formula; symmetry; system; functional; remark; result
rhombohedral ordered Ga0.5Al0.5F3; R-3, rhombohedral; T = 300 K; DFT (r2SCAN); -; "phonon thermal conductivity 12 W/(m·K); isotopically pure lattice thermal conductivity 12 W/(m·K); lattice thermal conductivity at a grain size of 100 nm 9.0 W/(m·K); lattice thermal diffusivity (D_lat) 4.3 mm²/s; volumetric specific heat at constant volume 2.90 MJ/(m³ K); heat-capacity-weighted anharmonic phonon linewidth as a percentage of frequency 1.5"
monoclinic Zr2TiSe6; C2/m, monoclinic; conduction electrons; r2SCAN + spin-orbit coupling; The undoped crystal's own electrons and holes change the coefficient by 10 μV/K or more up to 10¹⁹ per cm³ at 300 K, up to 10²⁰ at 600 K and up to 10²⁰ at 900 K, and the second set's often at heavier doping and lower temperature too. Those values, of which some even have their sign reversed, hang on the gap, and on giving electrons and holes the same relaxation time. r2SCAN usually makes a gap too narrow. HSE06 gives these bands a gap of 0.47 eV; "absolute Seebeck coefficient S(T = 900 K) at doping level N = 1e+18 cm⁻³ 47 μV/K; absolute Seebeck coefficient S(T = 900 K) at doping level N = 1e+19 cm⁻³ 38 μV/K; absolute Seebeck coefficient S(T = 900 K) at doping level N = 1e+20 cm⁻³ -60 μV/K; absolute Seebeck coefficient S(T = 900 K) at doping level N = 1e+21 cm⁻³ -144 μV/K"
tetragonal In2TeSe4; I4/m, tetragonal; -; hybrid DFT (HSE06); -; "high-frequency dielectric constant ε∞ 8.79; index of refraction (n) 2.97; birefringence δ 0.469; normal-incidence reflectivity from ε∞ 0.246; electronic polarisability 34.4 Å³ per formula unit"
tetragonal Ag2CdGeTe4; I-4, tetragonal; T = 300 K; r2SCAN+rVV10; -; "intragrain lattice thermal conductivity along a for a grain size of 100 nm 0.62 W/(m·K); lattice contribution to the thermal conductivity along b within one grain of size 100 nm 0.62 W/(m·K); c-axis lattice thermal conductivity of a single 100 nm grain 0.56 W/(m·K)"
tetragonal Fe5Ni4; I4/mmm, tetragonal; -; DFT (r2SCAN); -; "rms thermal displacement of Fe atoms parallel to c at 298 K 0.069 Å; Fe RMS displacement ⊥ c at 298 K 0.072 Å; rms thermal displacement of Ni atoms parallel to c at 298 K 0.073 Å; Ni RMS displacement ⊥ c at 298 K 0.074 Å"
tetragonal MnInAlSe4; I-4, tetragonal; -; r2SCAN+rVV10 and HSE06; -; "highest longitudinal piezoelectric constant e 0.21 C m⁻²; max. longitudinal piezo coefficient d 4.1 pC/N; maximum shear piezoelectric response d_shear 9.3 pC/N; hydrostatic d coefficient magnitude 0.0 pC/N; maximum longitudinal piezoelectric voltage coefficient 53.4 mV m/N; max. coupling kt² 0.8 %"
alpha-ZnP2; P43212, tetragonal; -; DFT (r2SCAN); -; "average on-site IFC (Zn) 117 N/m; average on-site IFC (P) 214 N/m"
rhombohedral CdInPSe; R3m, rhombohedral; T = 300 K; r2SCAN+rVV10; -; "frequency below which phonons contribute 50% of κL 33 cm-1; frequency below which phonons contribute 90% of κL 80 cm-1"
orthorhombic LiMnF4·H2O; Pnma, orthorhombic; -; r2SCAN+U; -; "average on-site IFC (Li) 51 N/m; average on-site IFC (Mn) 419 N/m; average on-site IFC (O) 600 N/m; average on-site IFC (H) 288 N/m; average on-site IFC (F) 123 N/m"
orthorhombic Ba3As2O; Pbam, orthorhombic; -; r2SCAN+rVV10; -; "rms atomic displacement of barium per Cartesian direction at 298 K 0.112 Å; rms atomic displacement of arsenic per Cartesian direction at 298 K 0.118 Å; rms atomic displacement of oxygen per Cartesian direction at 298 K 0.129 Å"
orthorhombic Sr3CaTe4; Cmmm, orthorhombic; -; r2SCAN+rVV10 and r2SCAN; -; "wavenumber of the most intense infrared band 131 cm-1; highest infrared intensity among the vibrational modes 365 km/mol; total infrared intensity 1480 km/mol; highest polar LO phonon frequency 195 cm-1"
Al7BN8; Cm; -; DFT (r2SCAN); -; "powder SHG coefficient 1.39 pm/V; largest nonlinear optical coefficient d with fundamental and second harmonic polarised in the same direction 3.30 pm/V; Miller's delta 0.037 pm/V"